According to rev-vdW-DF2, the band of the Ge-H stretch of GeH bonded to Ge and two Si (one mode per cell) at the reacting site after the step SiH4(g) → SiH3* + H* (at the two atoms of one dimer (bare Ge and bare Ge)) on Si (001) (2×1 phase, H-capped elsewhere) (2.4 nm² surface cell) (remark: the product may have lower forms) has a harmonic vibrational frequency of 1974 1/cm.

At the r2SCAN+rVV10 level, the band of the O-H stretch of hydrogen-bonded OH bonded to Hf and Si (one mode per cell) at the reacting site after the step O-H* + HfBr4 → O-HfBr3* + HBr on OH-terminated α-cristobalite SiO₂(101) with 4.9 single Si-OH groups per nm² (1.6 nm² surface cell) (remark: such values missed their lab check in r2SCAN+rVV10; the product may have lower forms) shows a harmonic vibrational frequency of 3511 1/cm and a ν̃_harm with H replaced by ²H of 2557 1/cm.